arsenic vacancy near the interface of (110)-oriented GaAs with HfO2, 3.1 Å into the GaAs from interface 1, the upper (110) face of GaAs against HfO2, at a site bonded to 4 Ga by HISS (remark: one site in one model; a metastable level in HSE06; the defect moves or rebonds away from this site; not converged with the cell's size; the same calculation in HSE06 missed its lab check) => Et − Ev (-2/-3), GaAs 0.96 eV
amorphous GeS2, reaction S-S + HCl → S-Cl + H-S of one molecule with one S-S bond, at one 2.06 Å bond picked as typical, with the attacked S bonded to 1 S and 1 Ge, and the leaving S to 1 S and 1 Ge at an angle of 95° to the bond by transition-state theory on r2SCAN+rVV10 (remark: not checked against measurements; a learned potential made the glass; other bonds change too; the highest of 2 saddles; no tunnelling or back reaction) => log₁₀(k0/s⁻¹) at 900 °C, with the zero-point term absorbed into the prefactor k0 12.8
InN (11-20) surface, otherwise clean, reaction H2(g) + CH3* → H* + CH4(g) (exchange with a surface group; the molecule's H atom bonds to the surface group's C atom, and the rest of the molecule stays on the surface) at a surface In atom, a neighbouring N bears H, 1.40 nm² cell by r2SCAN+rVV10 => ZPE(TS) − ZPE(adsorbed state) -0.04 eV, ZPE correction to the apparent activation barrier, measured from the separated reactants 0.05 eV, zero-point energy correction to the adsorption energy before reaction 0.09 eV, ZPE contribution to the overall reaction energy, with reactants and products both at infinite separation 0.14 eV
cleavage of the Si–H bond in Si(SiH3)3-H (Si cluster model) by aqueous HF2⁻, no further explicit waters, etchant at 1 mol/L, associative path by ωB97M-V/SMD//B3LYP-D4 (remark: this method missed its lab check; with so few waters the separated reactants lie too high, so the etchant seems too reactive) => electronic energy ΔE of the prereaction complex referenced to the free reactants -15.9 kJ/mol, electronic energy of the Si–F bond-forming first transition state with respect to the separated reactants 35.6 kJ/mol, E_elec rel. to isolated reactants (INT, adduct) 17.5 kJ/mol, ΔE‡_elec (separated reactants → TS2, Si–H bond rupture with H transfer) 37.1 kJ/mol, electronic energy change from the isolated reactants to the product complex -72.5 kJ/mol
(CH3)2NNH2 adsorbed on Ru(0001) precovered with 1.9 (Cp) per nm², 1.59 nm² cell by RPBE//rev-vdW-DF2 (remark: the same calculation in rev-vdW-DF2 missed its lab check on clean surfaces) => adsorption energy, with more negative values meaning stronger binding 0.23 eV
monoclinic hafnia, tin replacing hafnium complexed with scandium replacing hafnium, charge -1, atom: O with 1 Sn at 2.08 Å, 2 Hf at 2.16 to 2.21 Å and 1 Sc at 2.33 Å, 2.1 Å from the defect by r²SCAN => ground-state q_Bader(O) -1.32 e, Δq_Bader(O) relative to the pristine bulk 0.03 e
Ga-Zn-O in the amorphous phase (Ga:Zn at. ratio 2:1), Ga atom (bonded to 4 O at 1.80 to 1.87 Å), defect-free, quenched sample 3 by r2SCAN with semicore states (remark: such values missed their lab check; a learned potential made the glass) => ⁷¹Ga QCC (C_Q) 19.1 MHz
OH/NH-terminated β-Si3N4(0001) with 6.0 OH nm⁻² and 6.0 NH nm⁻², C atom (bonded to H, O and 2 C) of intact adsorbed AlMe2(OiPr), coverage 0.67 per nm² by PBEsol ΔSCF on r2SCAN+rVV10 geometries (remark: not checked against measurements; the surface is metastable, as it has a lower form) => EB(C 1s) − EB(C 1s of C bonded to H, O and 2 C in gaseous AlMe2(OiPr)) -0.21 eV